{"formula": "Ba2ZrTiO6", "sg": "P4/mmm", "xc": "GGA-PBE", "formation energy per atom [eV per atom]": -3.15}
{"formula": "hexagonal Pt2Si", "case": "under biaxial strain of -1.2% in the (0001) plane", "xc": "GGA-PBEsol", "lattice strain Δd/d_0 of the (0001) planes [%]": 1.994}
{"formula": "Sn2PbSi", "sg": "P-4m2", "xc": "LAK", "formation energy per atom [eV per atom]": 0.21}
{"formula": "CoAl", "sg": "P213", "xc": "GGA-PBE", "electronic density of states near the Fermi level (within about 0.2 eV) [states/eV per atom]": 0.750}
{"formula": "SnSi4C5", "sg": "P3m1", "case": "under biaxial strain of +1.5% in the (0001) plane", "xc": "GGA-PBEsol", "mean atomic volume [Å³/atom]": 11.7}
{"formula": "HfVGe2", "sg": "R-3m", "xc": "PET-OMat-S (machine-learned potential)", "mean atomic volume [Å³/atom]": 17.8}
{"formula": "simple cubic Sb", "xc": "PET-OMat-S (machine-learned potential)", "VRH shear modulus G [GPa]": 27.89, "Young's modulus (Voigt–Reuss–Hill average) [GPa]": 67.32, "second-order elastic constant C11 [GPa]": 132.5, "second-order elastic constant C12 [GPa]": -8.82, "second-order elastic constant C44 [GPa]": 13.21, "experimental value": "Sb (A7, R-3m): shear modulus 20.7 GPa; Sb (R-3m): Young's modulus 77.9 GPa (298 K)"}
{"formula": "Mg2HfZrO6", "sg": "Fm-3m", "xc": "r²SCAN", "calculated density [g/cm³]": 5.110, "average nearest-neighbor distance [Å]": 2.199, "lattice parameter along the a axis [Å]": 8.136, "average of the 12 shortest interatomic distances from the Mg site [Å]": 2.877}